Within DFT-HSE06, cubic Pb(SO3)2 (space group Pa-3, cubic) (non-spin-polarized) is found to have a calculated minimum direct energy gap of 2.59 eV and a D_calc of 4.40 g/cc. rhombohedral ZnGaPS (space group R3m, rhombohedral) was studied in DFT-HSE06, where its calculated minimum direct energy gap equals 2.85 eV and its calculated band gap including spin-orbit coupling equals 2.75 eV.